Computed values

formula & symmetry & theory & remark & average electron effective mass [mₑ] \\
\hline
AuScO$_2$ & R-3m & PBEsol+U & doubtful & 0.62 \\